CaFeSi2O6 (110) [C2/c, #15] was studied in r2SCAN meta-GGA, where its ionization energy equals 3.9 eV.

MnSb4O12 [P1, #1] was studied in HSE06 hybrid DFT, where its volume equals 12 Å³/atom.

Within r2SCAN+U, MnTiO3 (manganese titanium oxide) [R3c, #161] is found to have a shear modulus of 76 GPa and a Young's modulus of 198 GPa.

Within the RPA on the bulk modulus (on r2SCAN's orbitals), Cu2AlBS4 [I-4, #82] is found to have a bulk modulus by the RPA of 98 GPa.

monetite (CaHPO4) [P1, #1] was studied in diffusion Monte Carlo on cohesion (with LDA's fixed nodes, against r2SCAN), where its correction by diffusion Monte Carlo to the cohesive energy equals -0.05 eV per atom.

half-Heusler NbCoSn was studied in the RPA on a second structure type (on r2SCAN's orbitals), where its relative energy of the PbFCl-type form by the RPA equals 360 meV per atom and its absolute RPA energy difference from the PbFCl-type form equals 360 meV per atom.

BaAg2SiTe4 [I222, #23] was studied in r2SCAN+rVV10, where its volume equals 31 Å³/atom.

Within r2SCAN meta-GGA, Nd11Cu4In9 intermetallic [Cmmm, #65] is found to have a bulk modulus of 59 GPa.

Within r2SCAN+rVV10, RaSrNI (01-15) [R-3m, #166] (remark: may be polar) is found to have a surface energy of 0.5 J/m2.

Within r2SCAN meta-GGA, the (110) surface of Hf3MnN [Cmcm] is found to have a surface energy of 2.1 J/m2.

Ti3GaAl2 intermetallic [P4/mmm, #123] was studied in r2SCAN meta-GGA, where its bulk modulus equals 124 GPa.

Within r2SCAN+rVV10, Bi2GeO5 [Cmc2_1, #36] is found to have a density of 8.26 g/cm³, an energy above competing phases of -1 meV/atom and a cohesive energy of 4.52 eV/atom.